We ran PBE0-D3(BJ) on gaseous Ge(Me-amd)2 (Me-amd: N,N'-dimethylacetamidinato) and found that its min. d(Ge-N) (central atom–ligand) is 1.983 Å, its largest Ge-N separation between central Ge and a ligand N is 2.244 Å, its intrinsic atomic orbital (IAO) charge of the central Ge atom is 0.56 e and its Q_Bader of the central Ge is 1.18 e.
When gaseous [Ge(NH2)2]2 is calculated with PBE0-D3(BJ), the min. d(Ge-N) (central atom–ligand) is 1.876 Å, the largest Ge-N separation between central Ge and a ligand N is 2.065 Å, the intrinsic atomic orbital (IAO) charge of the central Ge atom is 0.57 e, the Q_Bader of the central Ge is 1.12 e and the r(M···M) between the two central atoms is 3.147 Å.